Simulation summary

Sc8Ta (I4/mmm), (001) surface, 4.5 Å film by hybrid DFT (HSE06) -> calculated band gap 0.00 eV
LiLa2TaO6 (R-3), (11-20) surface, 5.7 Å film by hybrid DFT (HSE06) -> calculated band gap 4.99 eV
YMoN3(100) surface (#40), 7.4 Å thick film by DFT-PBEsol -> calculated band gap 1.70 eV
RbKPt2O4 (#38) by TM -> calculated band gap 0.00 eV
Ti4TaN4 (I4/m) by DFT-PBEsol -> calculated band gap 0.00 eV
Cu5NiSe8 (#216) by PBEsol+DMFT -> calculated band gap 0.00 eV
Ti2TaZn6(10-10) surface (#191), 18.9 Å thick film by HSEsol -> calculated band gap 0.00 eV
Zr4CoPt(100) surface (#97), 13.0 Å thick film by SOGGA -> calculated band gap 0.00 eV
Pd4Au2Cu5(100) surface (#12), 19.2 Å thick film by hybrid DFT (HSE06) -> calculated band gap 0.00 eV
Cr8Ru5 (#166) by hybrid DFT (HSE06) -> calculated band gap 0.00 eV
TaTi4Pt3 (#65) by hybrid DFT (HSE06) -> calculated band gap 0.00 eV
Sr8S2Te5Se (#71) by rMS-RPBEl -> calculated band gap 2.15 eV
Ba4IrCuZn2 (#187) by HSEsol -> calculated band gap 0.00 eV
In4GeS3(100) surface (#139), 8.4 Å thick film by hybrid DFT (HSE06) -> calculated band gap 0.00 eV
Fe6Ga(0001) surface (#166), 11.4 Å thick film by DFT-PBEsol -> calculated band gap 0.00 eV
ZrTi3Se8 (#166), atomically thin sheet, 1-layer-thick film by rVV10 -> calculated band gap 0.00 eV